First-principles data

formula & space group & functional & lowest optical phonon at the zone centre (negative if imaginary) [cm⁻¹] \\
\hline
Ag$_{2}$TeI$_{6}$ & #162 & PET-OMat-S+D3(BJ) (machine-learned potential) & 13.54 \\
PtMn$_{3}$S$_{8}$ & #166 & rVV10 & 99.65 \\